DFT results

* γ-magnesium orthogermanate: r²SCAN electron band mass 0.35 mₑ
* CdZn2O3 (I-4m2), (100) surface, 8.3 Å film: HISS E_vac − E_VBM 6.90 eV
* YbCr2Si2 (I4/mmm), Ca substituting for Yb, 1 in 5: GGA-PBEsol DOS within ~0.4 eV of EF 2.061 states/eV per atom, spin polarization near the Fermi level 8.89 %, total spin moment per cell 2.074 Bohr magnetons, largest on-site spin moment 0.210 Bohr magnetons
* monoclinic Pb4SnSe4Te (#8), (010) surface, 8.7 Å slab: DFT-LDA E_vac − E_VBM 4.68 eV
* Y3In4 (R-3), neutral In vacancy (8-fold site), 28-atom cell: r²SCAN+SOC DOS within ~0.4 eV of EF 0.636 states/eV per atom
* orthorhombic Hf2ZrIrN (#63), (110) surface, 12.4 Å slab: r²SCAN+rVV10+SOC (remark: doubtful: it includes the strain energy of another functional's geometry) surface energy γ 2.52 J/m^2
* Na2Li2Ta3NbTe8 (Cm): GGA-PBEsol formation energy per atom -0.58 eV/atom
* Ti9In3O2 (P-3m1), Nb substituting for Ti (13-fold site), 1 in 18: mBEEF (remark: doubtful: it includes the strain energy of another functional's geometry) ΔE_sub 0.24 eV
* MgScIrPt (P4mm), neutral Mg vacancy, 32-atom cell, from the pure elements: HSE (remark: doubtful: it includes the strain energy of another functional's geometry) defect formation enthalpy ΔHf 3.09 eV
* cubic Y2AuZn (#225), (110) surface, 7.5 Å slab: PET-MAD-S 1.6 (machine-learned potential) surface energy γ 1.10 J/m^2
* CsRbY2Se4 (P-6m2), (11-20) surface, 6.3 Å film: HSE calculated minimum vertical band gap 2.482 eV
* In2GaP2As (P-3m1), Sn substituting for As, 1 in 4: r²SCAN DOS within ~0.4 eV of EF 0.382 states/eV per atom
* trigonal Li2BaCaP2 (#164): GGA-PBEsol lowest q = 0 optical phonon frequency ν_opt (minus sign if imaginary) 81.40 cm^-1
* In8P3As5 (R3m), neutral P vacancy (site 1 of 3), 48-atom cell, from the pure elements: r²SCAN+D4 (remark: doubtful: it includes the strain energy of another functional's geometry) defect formation enthalpy ΔHf 2.87 eV
* triclinic Ga7N2P3As2 (#1), neutral point defect V_Ga (site 6 of 7), supercell of 28 atoms: MS-PBEl (remark: doubtful: the moment doesn't fit the electron count, so bands are partly filled on this k-mesh) calculated energy of the lowest unoccupied state relative to the highest occupied state 0.000 eV
* Zr4Si5Ge3 (Cm): r²SCAN+SOC DOS within ~0.4 eV of EF 0.278 states/eV per atom, mixing enthalpy with respect to Cmcm ZrSi2 and Cmcm ZrGe2 15.58 meV/atom